Simulation summary

HSE06 on r2SCAN+rVV10 geometries predicts that antipolar orthorhombic (Pbca) ZrO2 with La on 6.25% of the cation sites and compensating vacancies on 1.56% of the O sites (clamped to the polar phase's (111) plane at -1% biaxial strain, in its own lowest orientation, one quasi-random Zr30La2O63 cell) (remark: not checked against measurements) has a highest filled level relative to the polar Pca21 film's (aligned at the anions) of -0.04 eV and a lowest empty level relative to the polar Pca21 film's (aligned at the anions) of 0.01 eV.
HSE06 on r2SCAN+rVV10 geometries gives Pca2₁ Hf₀.₅Zr₀.₅O₂ with 12.5% Ti on the cation sites (epitaxially strained to the (111) plane of the polar phase at +2% biaxial strain, in its own lowest-energy orientation, single Hf₁₄Zr₁₄Ti₄O₆₄ SQS) (remark: not checked against measurements) a highest filled level relative to the polar Pca21 film's (aligned at the anions) of 0.00 eV and a lowest empty level relative to the polar Pca21 film's (aligned at the anions) of 0.00 eV.
HSE06 on r2SCAN+rVV10 geometries predicts that tetragonal (P42/nmc) Hf0.5Zr0.5O2 (clamped to the polar phase's (011) plane at -1% biaxial strain, in its own lowest orientation, one quasi-random Hf16Zr16O64 cell) (remark: not checked against measurements) has a highest filled level relative to the polar Pca21 film's (aligned at the anions) of -0.16 eV and a lowest empty level relative to the polar Pca21 film's (aligned at the anions) of 0.04 eV.
HSE06 on r2SCAN+rVV10 geometries gives oxygen-deficient ferroelectric o-phase ZrO₂ (Pca2_1), uncompensated, O-site vacancy fraction 3.12% (constrained to polar-phase (001) (ε_biaxial = -2%), own most stable orientation, Zr₃₂O₆₂ per cell) (remark: not checked against measurements) a highest filled level relative to the polar Pca21 film's (aligned at the anions) of 0.02 eV and a lowest empty level relative to the polar Pca21 film's (aligned at the anions) of -0.07 eV.
HSE06 on r2SCAN+rVV10 geometries predicts that polar orthorhombic (Pca21) HfO2 with Er on 6.25% of the cation sites and compensating vacancies on 1.56% of the O sites (clamped to the polar phase's (111) plane at +2% biaxial strain, in its own lowest orientation, one quasi-random Hf30Er2O63 cell) (remark: not checked against measurements; 4f levels left out) has a highest filled level relative to the polar Pca21 film's (aligned at the anions) of 0.00 eV and a lowest empty level relative to the polar Pca21 film's (aligned at the anions) of 0.00 eV.
HSE06 on r2SCAN+rVV10 geometries predicts that charge-compensated Al-doped HfO₂, space group Pbcn (No. 60), 12.5% cation-site doping, 3.12% of O sites vacant (epitaxially strained to the (001) plane of the polar phase at 0% biaxial strain, in its own lowest-energy orientation, single Hf₂₈Al₄O₆₂ SQS) (remark: not checked against measurements; a more distorted form of the stress-free polar phase is lower) has a highest filled level relative to the polar Pca21 film's (aligned at the anions) of -0.21 eV and a lowest empty level relative to the polar Pca21 film's (aligned at the anions) of -0.05 eV.
HSE06 on r2SCAN+rVV10 geometries predicts that Y-doped antipolar orthorhombic Pbca Hf₀.₅Zr₀.₅O₂ with 12.5% Y on the cation sites and 3.12% charge-compensating O vacancies on the O sites (epitaxially strained to the (001) plane of the polar phase at -2% biaxial strain, in its own lowest-energy orientation, single Hf₁₄Zr₁₄Y₄O₆₂ SQS) (remark: not checked against measurements) has a highest filled level relative to the polar Pca21 film's (aligned at the anions) of -0.15 eV and a lowest empty level relative to the polar Pca21 film's (aligned at the anions) of -0.19 eV.
HSE06 on r2SCAN+rVV10 geometries gives Ba-doped antipolar orthorhombic Pbca Hf₀.₅Zr₀.₅O₂ with 3.12% Ba on the cation sites and 1.56% charge-compensating O vacancies on the O sites (epitaxially strained to the (001) plane of the polar phase at +3% biaxial strain, in its own lowest-energy orientation, single Zr₁₆Hf₁₅BaO₆₃ SQS) (remark: not checked against measurements) a highest filled level relative to the polar Pca21 film's (aligned at the anions) of -0.20 eV and a lowest empty level relative to the polar Pca21 film's (aligned at the anions) of 0.14 eV.
HSE06 on r2SCAN+rVV10 geometries gives polar orthorhombic (Pca21) Hf₀.₅Zr₀.₅O₂ with Sc on 12.5% of the cation sites and compensating vacancies on 3.12% of the O sites (epitaxially strained to the (111) plane of the polar phase at 0% biaxial strain, in its own lowest-energy orientation, single Hf₁₄Zr₁₄Sc₄O₆₂ SQS) (remark: not checked against measurements) a highest filled level relative to the polar Pca21 film's (aligned at the anions) of 0.00 eV and a lowest empty level relative to the polar Pca21 film's (aligned at the anions) of 0.00 eV.
HSE06 on r2SCAN+rVV10 geometries predicts that antipolar orthorhombic (Pbca) HfO2 with Ti on 12.5% of the cation sites (clamped to the polar phase's (001) plane at +2% biaxial strain, in its own lowest orientation, one quasi-random Hf28Ti4O64 cell) (remark: not checked against measurements) has a highest filled level relative to the polar Pca21 film's (aligned at the anions) of -0.01 eV and a lowest empty level relative to the polar Pca21 film's (aligned at the anions) of -0.13 eV.